Computed values

## orthorhombic Ga<sub>2</sub>AlPAs<sub>2</sub> (space group #44), (010) facet, d<sub>slab</sub> = 5.9 Å
GGA-PBEsol results
average distance from each atom to its closest neighbor: 2.394 Å
film thickness measured between the outermost atomic centers: 4.431 Å
minimum nearest-neighbour distance: 2.370 Å

## VSnS4 (space group P2/m), sheet, 2 layers
DFT-LDA results
total magnetic moment per atom: 0.11 μ_B/atom

## SrCuNiAs2 (space group I-4m2), (100) surface, 4.1 Å film
GGA-PBEsol results
remark: doubtful
D(E) averaged from about 0.2 eV below to about 0.2 eV above E<sub>F</sub>: 0.334 states/eV per atom

## orthorhombic MnVO<sub>4</sub> (space group #31), (100) facet, d<sub>slab</sub> = 8.6 Å
GGA-PBE results
average distance from each atom to its closest neighbor: 1.762 Å
film thickness measured between the outermost atomic centers: 9.515 Å
minimum nearest-neighbour distance: 1.595 Å

## orthorhombic ordered Zr<sub>1.5</sub>Hf<sub>1.5</sub>N<sub>4</sub> (space group #44), Hf<sub>i</sub><sup>0</sup> center, supercell of 28 atoms
GGA-PBE results
maximum host-atom displacement: 1.513 Å

## beta-zirconium nitride bromide, isolated sheet, 3 monolayers
DFT-LDA results
m<sub>e</sub>*: 0.59 m0

## rhombohedral AgTaO<sub>3</sub> (silver tantalate) (space group #167), (11-20) facet, d<sub>slab</sub> = 8.2 Å
MACE-MPA-0 (machine-learned potential) results
surface energy: 0.86 J m-2

## tetragonal CoNi<sub>2</sub>Cu (space group #99), (110) facet, d<sub>slab</sub> = 7.1 Å
GGA-PBE results
total magnetic moment per atom: 0.73 μ_B/atom

## monoclinic ordered CdS<sub>0.5</sub>Se<sub>0.5</sub> (space group #8), V<sub>S</sub><sup>0</sup> center (site 1 of 3), 36-atom supercell, elemental reference states
GGA-PBEsol results
E<sub>form</sub>: 2.73 eV

## trigonal Cs<sub>3</sub>As<sub>5</sub>O<sub>9</sub> (space group #157), V<sub>O</sub><sup>0</sup> center (2-fold site), supercell of 34 atoms
vdW-DF-C09 results
calculated largest E<sub>g</sub> near the Fermi energy: 1.620 eV
calculated HOMO-LUMO energy gap ΔE<sub>HL</sub>: 1.458 eV

## orthorhombic ordered W<sub>0.25</sub>Mo<sub>0.75</sub>S<sub>2</sub> (space group #25), W<sub>Mo</sub><sup>0</sup> center (site 2 of 3), 24-atom supercell, elemental reference states
rev-vdW-DF2 results
E<sub>form</sub>: 0.19 eV

## orthorhombic Fe<sub>3</sub>NiB<sub>2</sub> (space group #42), (110) facet, d<sub>slab</sub> = 7.2 Å
GGA-PBEsol results
surface energy: 2.88 J m-2

## orthorhombic Cs<sub>2</sub>PbCdBrCl<sub>5</sub> (space group #47)
DFT-LDA results
remark: doubtful: it includes the strain energy of another functional's geometry
mixing enthalpy with respect to P4/mmm Cs<sub>2</sub>PbCdBr<sub>6</sub> and P4/mmm Cs<sub>2</sub>PbCdCl<sub>6</sub>: -2.905 meV per atom

## Ni2GeSi (space group P21), (100) surface, 4.6 Å film
r²SCAN results
WF: 4.67 eV

## monoclinic Cu<sub>3</sub>AgIn<sub>4</sub>S<sub>8</sub> (space group #5)
SevenNet-0+D3(BJ) (machine-learned potential) results
ΔE<sub>f</sub>: -0.50 eV/atom

## CuSnO2 (space group P4mm), sheet, 1 layer
DFT-LDA results
cleavage energy: 0.40 J m-2

## orthorhombic Ta<sub>2</sub>Si (ditantalum silicide) (space group #72), As<sub>Si</sub> center, (100)-oriented, in-plane biaxial strain of -1%, 1 of 8 sites doped
r²SCAN results
substitution energy E<sub>sub</sub>: 1.00 eV

## LaB6 (space group Pm-3m)
r2SCAN+rVV10 results
D(E) averaged from about 0.2 eV below to about 0.2 eV above E<sub>F</sub>: 0.121 states/eV per atom

## nickeline (nickel arsenide) (space group #194), (11-20) facet, d<sub>slab</sub> = 3.6 Å
vdW-DF-C09 results
surface energy: 1.07 J m-2

## GeBi<sub>2</sub>Te<sub>4</sub>, V<sub>Ge</sub><sup>0</sup> center in a sheet, supercell of 28 atoms at an in-plane biaxial strain of +1%, chemical potentials of the pure elements
GGA-PBEsol results
E<sub>form</sub>: 1.56 eV

## tetragonal W<sub>2</sub>Cr<sub>2</sub>CN (space group #99), Cr<sub>W</sub><sup>0</sup> center (next to 1 C and 4 N), 24-atom supercell, elemental reference states
GGA-PBE results
E<sub>form</sub>: -0.44 eV

## trigonal NbWSe<sub>2</sub>S<sub>2</sub> (space group #156), V<sub>W</sub><sup>0</sup> center, supercell of 24 atoms
PBE+D3(BJ) results
D(E) averaged from about 0.4 eV below to about 0.4 eV above E<sub>F</sub>: 0.657 states/eV per atom

## cubic rubidium cadmium fluoride (space group No. 221), potassium at the rubidium position, 1 out of 8
GGA-PBE results
remark: doubtful
substitution energy E<sub>sub</sub>: 0.09 eV

## trigonal Cd<sub>3</sub>Se<sub>2</sub>Te (space group #156), (11-20) facet, d<sub>slab</sub> = 4.5 Å
DFT-LDA results
valence band maximum below the vacuum level: 5.83 eV